{"formula": "C10H8Br2Cl2As2Pt", "sg": "P-1", "xc": "HSE06+D3(BJ)", "volume per atom [Å^3/atom]": 13.7}